Formula  Symmetry  Method  Remark  Formation energy per atom [eV per atom]
GeSb2S4  I-4m2, tetragonal  PET-OMat-S (machine-learned potential)  doubtful: it includes the strain energy of another functional's geometry  -0.14